Simulation summary

An In atom (bonded to 6 O; 2.57 Å from the defect) at interstitial H (charge -1; as a hydroxyl; nearest metals In at 2.6 Å, Ga at 2.7 Å, In at 2.7 Å, In at 3.1 Å and Zn at 3.2 Å) in amorphous oxide with a metal composition of In:Ga:Zn = 10:1:1 was studied in DFT-r2SCAN (remark: not checked against measurements; a learned potential made the glass; metals trap two of the electrons, and in HSE06 such forms are almost never as stable as charge +1; includes a lasting rearrangement of the glass; without the cell's charged background, about 0.2 eV higher per unit of positive charge; with the core hole its sign may differ), where its initial-state In 1s binding energy relative to the average for indium in the defect-free film equals 0.07 eV and its In 1s binding energy shift in the initial-state approximation, relative to the same atom without the defect equals 0.16 eV.
An In atom (with a share of the trapped electrons; neighbours O at 2.07, 2.09 and 2.21 Å; nearest metal Zn at 2.63 Å; 1.83 Å from the defect) at an O vacancy holding one H (charge -1; as H on metal; the missing O was bonded to 2 In, 1 Ga and 1 Zn; nearest metals Zn at 1.8 Å, In at 1.8 Å, Ga at 1.9 Å, In at 2.7 Å and Ga at 3.3 Å) in non-crystalline InGaZnO4 formed by cooling at 270 kelvin per picosecond was studied in DFT-r2SCAN (remark: not checked against measurements; a learned potential made the glass; it may ionize in a larger cell; metals trap two of the electrons, and in HSE06 such forms are almost never as stable as charge +1; includes a lasting rearrangement of the glass; without the cell's charged background, about 0.2 eV higher per unit of positive charge; with the core hole its sign may differ), where its initial-state In 1s binding energy relative to the average for indium in the defect-free film equals -0.43 eV and its In 1s binding energy shift in the initial-state approximation, relative to the same atom without the defect equals -0.13 eV.
Within DFT-r2SCAN, an In atom (neighbours O at 2.04, 2.14, 2.18, 2.19 and 2.20 Å; nearest metal In at 3.23 Å; 2.89 Å from the defect) at interstitial H (charge +1; as a hydroxyl; nearest metals In at 2.5 Å, In at 2.5 Å, In at 2.7 Å, In at 2.8 Å and In at 2.9 Å) in amorphous-phase In2O3 (remark: not checked against measurements; a learned potential made the glass; without the cell's charged background, about 0.2 eV higher per unit of positive charge; with the core hole its sign may differ) is found to have an initial-state In 1s binding energy relative to the average for indium in the defect-free film of 0.56 eV and an In 1s binding energy shift in the initial-state approximation, relative to the same atom without the defect of 0.39 eV.
Within DFT-r2SCAN, an In atom (bonded to 6 O; 2.19 Å from the defect) at an O vacancy (charge +2; the missing O was bonded to 3 In; nearest metals In at 2.2 Å, In at 2.4 Å, In at 2.6 Å, In at 3.2 Å and Zn at 3.3 Å) in amorphous InZnO_x (In/Zn = 2/1) (remark: not checked against measurements; a learned potential made the glass; without the cell's charged background, about 0.2 eV higher per unit of positive charge; with the core hole its sign may differ) is found to have an initial-state In 1s binding energy relative to the average for indium in the defect-free film of 0.09 eV and an In 1s binding energy shift in the initial-state approximation, relative to the same atom without the defect of 0.26 eV.
Within DFT-r2SCAN, an In atom (bonded to 5 O; 2.98 Å from the defect) at interstitial H (charge -1; as a hydroxyl; nearest metals Zn at 2.0 Å, In at 2.4 Å, In at 2.7 Å, In at 2.7 Å and In at 3.0 Å) in amorphous InZnO_x (In/Zn = 1/1) (remark: not checked against measurements; a learned potential made the glass; metals trap two of the electrons, and in HSE06 such forms are almost never as stable as charge +1; without the cell's charged background, about 0.2 eV higher per unit of positive charge; with the core hole its sign may differ) is found to have an initial-state In 1s binding energy relative to the average for indium in the defect-free film of 0.29 eV and an In 1s binding energy shift in the initial-state approximation, relative to the same atom without the defect of -0.01 eV.
An In atom (neighbours O at 2.07, 2.15, 2.15, 2.27, 2.29 and 2.31 Å; nearest metal Zn at 3.17 Å) in amorphous oxide with a metal composition of In:Ga:Zn = 2:2:1 (sample 5, generated by quenching, no defect introduced) was studied in DFT-r2SCAN (remark: not checked against measurements; a learned potential made the glass), where its initial-state In 1s binding energy relative to the average for indium in the defect-free film equals -0.21 eV.
An In atom (with a share of the trapped electrons; neighbours O at 2.11, 2.17, 2.17, 2.37 and 2.41 Å; nearest metal In at 2.70 Å; 3.04 Å from the defect) at interstitial H (charge -1; as a hydroxyl; nearest metals In at 2.6 Å, In at 2.7 Å, Ga at 2.8 Å, In at 2.8 Å and In at 3.0 Å) in amorphous InGaO_x (In/Ga = 1/1) was studied in DFT-r2SCAN (remark: not checked against measurements; a learned potential made the glass; the structure isn't a minimum in HSE06; metals trap two of the electrons, and in HSE06 such forms are almost never as stable as charge +1; includes a lasting rearrangement of the glass; without the cell's charged background, about 0.2 eV higher per unit of positive charge; with the core hole its sign may differ), where its initial-state In 1s binding energy relative to the average for indium in the defect-free film equals -0.23 eV and its In 1s binding energy shift in the initial-state approximation, relative to the same atom without the defect equals 0.25 eV.
An In atom (bonded to 5 O; 3.42 Å from the defect) at an O vacancy holding one H (charge +1; as H on metal; the missing O was bonded to 4 In; nearest metals In at 2.0 Å, In at 2.4 Å, In at 2.5 Å, In at 2.6 Å and In at 3.2 Å) in amorphous InGaO_x (In/Ga = 3/1) was studied in DFT-r2SCAN (remark: not checked against measurements; a learned potential made the glass; without the cell's charged background, about 0.2 eV higher per unit of positive charge; with the core hole its sign may differ), where its initial-state In 1s binding energy relative to the average for indium in the defect-free film equals 0.21 eV and its In 1s binding energy shift in the initial-state approximation, relative to the same atom without the defect equals 0.03 eV.
Within DFT-r2SCAN, an In atom (bonded to 4 O; 3.97 Å from the defect) at interstitial H (charge -1; as H on metal; nearest metals Zn at 1.8 Å, In at 1.8 Å, Ga at 2.3 Å, Zn at 2.6 Å and In at 3.5 Å) in amorphous In-Ga-Zn oxide (In:Ga:Zn = 3:1:2) (remark: not checked against measurements; a learned potential made the glass; usually not the lowest form at this charge; without the cell's charged background, about 0.2 eV higher per unit of positive charge; with the core hole its sign may differ) is found to have an initial-state In 1s binding energy relative to the average for indium in the defect-free film of 0.23 eV and an In 1s binding energy shift in the initial-state approximation, relative to the same atom without the defect of -0.14 eV.
Within DFT-r2SCAN, an In atom (bonded to 5 O; to 6 O without the defect; 3.93 Å from the defect) at interstitial H (charge +1; as a hydroxyl; nearest metals Zn at 2.3 Å, In at 2.6 Å, Ga at 2.7 Å, In at 2.7 Å and In at 2.9 Å) in amorphous In-Ga-Zn oxide (In:Ga:Zn = 4:1:1) (remark: not checked against measurements; a learned potential made the glass; includes a lasting rearrangement of the glass; without the cell's charged background, about 0.2 eV higher per unit of positive charge; with the core hole its sign may differ) is found to have an initial-state In 1s binding energy relative to the average for indium in the defect-free film of -0.01 eV and an In 1s binding energy shift in the initial-state approximation, relative to the same atom without the defect of 0.11 eV.
Within DFT-r2SCAN, an In atom (bonded to 6 O; 2.79 Å from the defect) at interstitial H (charge +1; as a hydroxyl; nearest metals In at 2.7 Å, In at 2.7 Å, In at 2.8 Å, In at 3.2 Å and Ga at 3.4 Å) in amorphous oxide with a metal composition of In:Ga:Zn = 2:1:1 (remark: not checked against measurements; a learned potential made the glass; without the cell's charged background, about 0.2 eV higher per unit of positive charge; with the core hole its sign may differ) is found to have an initial-state In 1s binding energy relative to the average for indium in the defect-free film of -0.33 eV and an In 1s binding energy shift in the initial-state approximation, relative to the same atom without the defect of 0.28 eV.